Computed values

At the r2SCAN level, HfMoAl (Imma) shows a volume of 17.5 Å³ per atom.

At the r2SCAN level, Ga2MoTi3 (Cmmm, #65) shows a volume of 15.6 Å³ per atom.

At the r2SCAN level, Ge2Sn4V6Y (P6/mmm, #191) shows a volume of 17.6 Å³ per atom.

According to r2SCAN, Am2AuOP2 (C2/m, #12) has a volume of 19.8 Å³ per atom.

According to r2SCAN+U+rVV10, MnAu2Cl8 (C2/c) has a volume of 25.3 Å³ per atom.

According to r2SCAN, Y3Rh2Ag (P4/mmm) has a volume of 21.2 Å³ per atom.

According to r2SCAN, CN3Zr6 (R3, #146) has a volume of 14.7 Å³ per atom.

At the r2SCAN level, CrMo14V (P4/mmm, #123) shows a volume of 15.2 Å³ per atom.

At the r2SCAN level, Fe5Ga (Cmmm, #65) shows a volume of 12.1 Å³ per atom.

At the r2SCAN+U level, BaF8Pu2 (P-1, #2) shows a volume of 14.7 Å³ per atom.

At the r2SCAN level, Ru2SnY2 (Immm, #71) shows a volume of 21.5 Å³ per atom.

At the r2SCAN level, Ag6Au3In2 (C2/m, #12) shows a volume of 18.1 Å³ per atom.